First-principles data

Calculations on NbZrSe2Te2 [#12] with r2SCAN+D3(BJ) yield a lattice constant a of 6.461 Å, a lattice constant b of 3.731 Å, a lattice constant c of 12.98 Å, a density of 6.337 g/cm³, a mean distance to the nearest neighbour of 2.742 Å and a mean distance from Nb to its 6 nearest neighbours of 2.805 Å.

With r²SCAN, we obtain for a Ti-on-Cr substitution (6-fold site) in η-Cr3Nb3C (1 in 12) a lattice constant a of 11.54 Å, a mean distance from the doped site to its 6 nearest neighbours of 2.547 Å and a change in volume per atom of 1.157 %.

With r²SCAN, we obtain for Tl substituting for In in ZnInAlTe4 [I-4] (1 in 8) a lattice constant a of 6.204 Å, a lattice constant c of 11.99 Å, a mean distance from the doped site to its 4 nearest neighbours of 2.877 Å and a change in volume per atom of 0.189 %.

Calculations on Sr2AgBi [Fm-3m] with r²SCAN yield a lattice constant a of 8.030 Å.

With GGA-PBEsol, we obtain for chromium gallium carbide MAX phase a lattice constant a of 2.831 Å and a lattice constant c of 12.38 Å. Experiment gives it a = 2.88, c = 12.61 Å (MAX phase).

With r²SCAN, we obtain for Al2CuNi3 [#65] a lattice constant a of 3.468 Å, a lattice constant b of 11.27 Å, a lattice constant c of 3.520 Å, a density of 7.091 g/cm³, a mean distance to the nearest neighbour of 2.471 Å and a shortest distance between two atoms of 2.471 Å.

With r²SCAN, we obtain for a Bi-on-As substitution (site 4 of 4) in AlGa5N2As4 [#8] (1 in 12) a lattice constant a of 16.06 Å, a lattice constant b of 3.775 Å, a lattice constant c of 7.630 Å, a mean distance from the doped site to its 4 nearest neighbours of 2.596 Å and a change in volume per atom of 2.223 %.

Calculations on scandium monogermanide [#62] with r²SCAN yield a lattice constant a of 7.484 Å, a lattice constant b of 3.750 Å, a lattice constant c of 5.427 Å, a density of 5.128 g/cm³, a mean distance to the nearest neighbour of 2.664 Å and a shortest distance between two atoms of 2.575 Å.

Calculations on a Cl-on-Se substitution in Ta2Se [#129] (1 in 8) with r2SCAN+D3(BJ) yield a lattice constant a of 3.364 Å, a lattice constant c of 9.938 Å, a mean distance from the doped site to its 5 nearest neighbours of 2.704 Å and a change in volume per atom of 0.038 %.

With r²SCAN, we obtain for a Zr-on-La substitution in ZnLa2Mg [#123] (1 in 16) a lattice constant a of 3.796 Å, a lattice constant c of 7.816 Å, a mean distance from the doped site to its 13 nearest neighbours of 3.367 Å and a change in volume per atom of -2.396 %.

Calculations on a Pb-on-Sb substitution in TaZr5Sb2 [#15] (1 in 8) with r²SCAN yield a lattice constant a of 12.60 Å, a lattice constant b of 11.27 Å, a lattice constant c of 5.653 Å, a mean distance from the doped site to its 10 nearest neighbours of 3.131 Å and a change in volume per atom of 0.390 %.

With GGA-PBEsol, we obtain for a (110)-oriented film of PdPt3Hf2 (about 7 Å thick) a lattice constant a of 4.829 Å, a lattice constant b of 8.628 Å, a mean distance to the nearest neighbour of 2.702 Å and a height between the outermost atoms of 4.691 Å.

Calculations on BST50 [#99] with r²SCAN yield a lattice constant a of 3.950 Å, a lattice constant c of 7.976 Å, a density of 5.560 g/cm³, a mean distance to the nearest neighbour of 2.092 Å and a mean distance from Sr to its 12 nearest neighbours of 2.772 Å.

With GGA-PBEsol, we obtain for an Al-on-Ni substitution (next to 4 Ni, 4 Pd and 4 Pt) in Ni3Pd3PtFe [#115] (1 in 12) a lattice constant a of 3.700 Å, a lattice constant c of 7.552 Å, a mean distance from the doped site to its 12 nearest neighbours of 2.651 Å and a change in volume per atom of 0.591 %.

With GGA-PBEsol, we obtain for AlIn2As3 [#164] a lattice constant a of 3.913 Å, a lattice constant c of 9.537 Å, a density of 6.321 g/cm³, a mean distance to the nearest neighbour of 2.724 Å and a shortest distance between two atoms of 2.645 Å.

With r²SCAN, we obtain for Ge9C [#8] a lattice constant a of 6.672 Å, a lattice constant b of 19.36 Å and a lattice constant c of 3.860 Å.

With r²SCAN, we obtain for Ru3Hf5 [#123] a lattice constant a of 3.242 Å and a lattice constant c of 13.69 Å.

With r²SCAN, we obtain for a Cl-on-Te substitution in InZnAsTe [#160] (1 in 7) a lattice constant a of 4.317 Å, a lattice constant c of 21.36 Å, a mean distance from the doped site to its 4 nearest neighbours of 2.767 Å and a change in volume per atom of 0.499 %.

Calculations on a Cu-on-Au substitution in AuBa2S3 [#12] (1 in 5) with GGA-PBEsol yield a lattice constant a of 6.498 Å, a lattice constant b of 15.34 Å, a lattice constant c of 4.254 Å, a mean distance from the doped site to its 4 nearest neighbours of 2.328 Å and a change in volume per atom of -1.003 %.

With r²SCAN, we obtain for a K-on-Ba substitution in Sn2PbBaO6 [#25] (1 in 4) a lattice constant a of 4.114 Å, a lattice constant b of 8.208 Å, a lattice constant c of 4.111 Å, a mean distance from the doped site to its 12 nearest neighbours of 2.964 Å and a change in volume per atom of -0.335 %.

With r²SCAN, we obtain for a Si-on-Ge substitution in PdPtMgGe [#216] (1 in 8) a lattice constant a of 6.240 Å, a mean distance from the doped site to its 8 nearest neighbours of 2.593 Å and a change in volume per atom of -0.537 %.

Calculations on CaAl2SiO6 [Cc] with r²SCAN yield a lattice constant a of 9.631 Å, a lattice constant b of 8.631 Å and a lattice constant c of 5.268 Å.

Calculations on InAgSeTe [#9] with HSE yield a lattice constant a of 8.973 Å, a lattice constant b of 8.978 Å, a lattice constant c of 7.570 Å, a density of 5.731 g/cm³, a mean distance to the nearest neighbour of 2.677 Å and a β of the conventional cell of 125.3 °.

Calculations on a P-on-N substitution (next to 3 Nb and 3 Ti) in Nb2TiZrN4 [#156] (1 in 16) with r²SCAN yield a lattice constant a of 3.050 Å, a lattice constant c of 10.98 Å, a mean distance from the doped site to its 6 nearest neighbours of 2.346 Å and a change in volume per atom of 3.342 %.